## WSiC₂ (space group Pmc2₁)
MS2 results
D(E) averaged from about 0.2 eV below to about 0.2 eV above EF: 0.294 states/eV per atom

## MgNi₂AuN (space group P4/mmm)
r2SCAN+rVV10 results
D(E) averaged from about 0.2 eV below to about 0.2 eV above EF: 0.653 states/eV per atom

## BaNi₂Si₂ (space group C2/m)
HSE results
D(E) averaged from about 0.2 eV below to about 0.2 eV above EF: 0.281 states/eV per atom

## CuAl4 (space group R-3m)
GGA-PBEsol results
D(E) averaged from about 0.2 eV below to about 0.2 eV above EF: 0.383 states/eV per atom

## Cu2Sb-type MnAlGe (space group P4/nmm), +2% biaxial strain parallel to (110), zero out-of-plane strain
GGA-PBEsol results
D(E) averaged from about 0.2 eV below to about 0.2 eV above EF: 0.586 states/eV per atom
spin polarization around the Fermi energy: -27.89 %
highest spin magnetic moment among all atomic sites: 1.947 μ_B
E_strained − E_unstrained: 11.49 meV per atom
mean biaxial stress (tension positive): 5.964 GPa
lab value: unstrained MnAlGe (Cu2Sb type, P4/nmm): ordered moment = 1.7 μB (for Mn, M(I) site)

## Ti₂PtPdGa₂ (space group P6̄m2), pressure: 4 GPa
r²SCAN results
D(E) averaged from about 0.2 eV below to about 0.2 eV above EF: 0.569 states/eV per atom

## half-Heusler CuMgBi (space group F-43m), at 3 GPa
HSE03 results
D(E) averaged from about 0.2 eV below to about 0.2 eV above EF: 0.147 states/eV per atom

## Ni2CuAl (space group P4/mmm)
r2SCAN+rVV10 results
D(E) averaged from about 0.2 eV below to about 0.2 eV above EF: 0.251 states/eV per atom
avg. Fermi velocity vF: 4.623 10⁵ m/s
direction-averaged Drude plasma frequency: 4.034 eV
intraband plasma frequency ωp (E ∥ ab): 3.463 eV
Drude plasma energy ħω_p along the c axis: 4.982 eV
orientationally averaged ρλ figure of merit: 18.42 10⁻¹⁶ Ω m²

## TaSc₂Ru₃ (space group P4/mmm)
SCAN results
D(E) averaged from about 0.2 eV below to about 0.2 eV above EF: 0.282 states/eV per atom

## YGe3 (space group Cmcm), +2% uniaxial strain along [010], other dimensions held
r²SCAN results
D(E) averaged from about 0.2 eV below to about 0.2 eV above EF: 0.284 states/eV per atom
E_strained − E_unstrained: 3.736 meV per atom
tension-positive uniaxial stress: 2.795 GPa

## Y₃Rh₂Ag (space group P4/mmm), in the Sc₃Rh₂Ag lattice
r²SCAN results
D(E) averaged from about 0.2 eV below to about 0.2 eV above EF: 0.516 states/eV per atom
direction-averaged Drude plasma frequency: 5.271 eV
intraband plasma frequency ωp (E ∥ ab): 5.557 eV
Drude plasma energy ħω_p along the c axis: 4.644 eV
orientationally averaged ρλ figure of merit: 11.34 10⁻¹⁶ Ω m²
ab-plane ρ × λ: 9.846 10⁻¹⁶ Ω m²

## Lu₃GaN (space group Pm3̄m), in the Sc₃GaN lattice
WC results
D(E) averaged from about 0.2 eV below to about 0.2 eV above EF: 0.289 states/eV per atom

## TaHf₂W₃ (space group P4/mmm)
HSE results
D(E) averaged from about 0.2 eV below to about 0.2 eV above EF: 1.053 states/eV per atom

## Pt2CdCu (space group P4mm)
GGA-PBEsol results
D(E) averaged from about 0.2 eV below to about 0.2 eV above EF: 0.490 states/eV per atom
avg. Fermi velocity vF: 6.648 10⁵ m/s
VRH shear modulus G: 60.27 GPa
aggregate Young's modulus Y (VRH): 162.9 GPa
c11: 293.0 GPa
c12: 106.6 GPa

## RuNiCu (space group P3m1)
WC results
D(E) averaged from about 0.2 eV below to about 0.2 eV above EF: 1.114 states/eV per atom
avg. Fermi velocity vF: 3.186 10⁵ m/s

## ScRu₂RhB₂ (space group Cmmm)
BLYP results
D(E) averaged from about 0.2 eV below to about 0.2 eV above EF: 0.622 states/eV per atom

## TiS₂ (space group P4₂/mnm), pressure: 6 GPa
r²SCAN results
D(E) averaged from about 0.2 eV below to about 0.2 eV above EF: 0.103 states/eV per atom

## NiAu₃ (space group P6₃/mmc)
revTPSS results
D(E) averaged from about 0.2 eV below to about 0.2 eV above EF: 0.588 states/eV per atom
structural energy difference relative to the P4/mmm form: 50.38 meV per atom

## YTiRh₂ (space group P4/mmm)
HSE results
D(E) averaged from about 0.2 eV below to about 0.2 eV above EF: 0.501 states/eV per atom
avg. Fermi velocity vF: 4.389 10⁵ m/s

## Ta₂Nb₇ (space group C2/m), +1% isotropic strain within the (100) plane
HSE results
D(E) averaged from about 0.2 eV below to about 0.2 eV above EF: 1.147 states/eV per atom
E_strained − E_unstrained: 2.009 meV per atom
mean biaxial stress (tension positive): 1.059 GPa

## Y₂CoRu₃P₄ (space group C222), +2% biaxial strain parallel to (001), zero out-of-plane strain
r2SCAN+SOC results
D(E) averaged from about 0.2 eV below to about 0.2 eV above EF: 0.518 states/eV per atom

## B1 ScN, +4.5% uniaxial deformation along [111]
SOGGA results
D(E) averaged from about 0.2 eV below to about 0.2 eV above EF: 0.036 states/eV per atom
E_strained − E_unstrained: 27.68 meV per atom
tension-positive uniaxial stress: 18.09 GPa

## ordered Sn₀.₅Ge₀.₅ (space group R3̄m)
HSE results
D(E) averaged from about 0.2 eV below to about 0.2 eV above EF: 0.105 states/eV per atom

## BaCd4La (space group F-43m)
GGA-PBEsol results
D(E) averaged from about 0.2 eV below to about 0.2 eV above EF: 0.721 states/eV per atom
direction-averaged Drude plasma frequency: 3.849 eV
orientationally averaged ρλ figure of merit: 16.86 10⁻¹⁶ Ω m²

## NiCu3Mg2 (space group P-3m1), on the lattice of NiCu3Al2
HSE results
D(E) averaged from about 0.2 eV below to about 0.2 eV above EF: 0.328 states/eV per atom

## NbMoPt4 (space group Pmmm)
optB86b-vdW results
D(E) averaged from about 0.2 eV below to about 0.2 eV above EF: 0.601 states/eV per atom

## CoNiAgIr (space group Pmm2), in the CoNiAgCu lattice
GGA-PBEsol results
D(E) averaged from about 0.2 eV below to about 0.2 eV above EF: 1.245 states/eV per atom
avg. Fermi velocity vF: 2.513 10⁵ m/s
spin polarization around the Fermi energy: -39.89 %
highest spin magnetic moment among all atomic sites: 1.598 μ_B

## ScNbCr4 (space group F-43m)
LDA results
D(E) averaged from about 0.2 eV below to about 0.2 eV above EF: 0.563 states/eV per atom

## HfZrCu (space group P4/mmm)
BEEF-vdW results
remark: doubtful: the average over energy may be far from the value at the Fermi level itself, and can even change the other way
D(E) averaged from about 0.2 eV below to about 0.2 eV above EF: 0.594 states/eV per atom

## ScTiPt₂ (space group Pmma)
GGA-PBEsol results
D(E) averaged from about 0.2 eV below to about 0.2 eV above EF: 0.786 states/eV per atom

## ordered LaTe₀.₅S₀.₅ (space group R3̄m)
r²SCAN results
D(E) averaged from about 0.2 eV below to about 0.2 eV above EF: 0.350 states/eV per atom
avg. Fermi velocity vF: 3.678 10⁵ m/s
direction-averaged Drude plasma frequency: 2.099 eV
intraband plasma frequency ωp (E ∥ ab): 2.439 eV
orientationally averaged ρλ figure of merit: 47.79 10⁻¹⁶ Ω m²
ab-plane ρ × λ: 36.06 10⁻¹⁶ Ω m²

## VNi2Ga (space group Fm-3m)
WC results
D(E) averaged from about 0.2 eV below to about 0.2 eV above EF: 0.901 states/eV per atom
avg. Fermi velocity vF: 2.290 10⁵ m/s